Formula, Symmetry, System, Method, Remark, Result
rutile vanadium dioxide, #136, "(100) surface, film thickness 11.3 Å", DFT (PBEsol), -, magnetic moment 0.3 μB per atom
Mo3MnAl2, P4mm, -, DFT (PBEsol), -, average volume per atom 14 A^3/atom
CsRbGa2S4, C2, -, r2SCAN0, doubtful: it includes the strain energy of another functional's geometry, enthalpy of mixing ΔH_mix from the C2/c end members CsGaS2 and RbGaS2 3.809 meV/atom
orthorhombic ordered In0.75Ga0.25P0.5As0.5, #42, -, DFT (PBEsol), -, enthalpy of mixing ΔH_mix from the P-4m2 end members In2PAs and Ga2PAs 6.706 meV/atom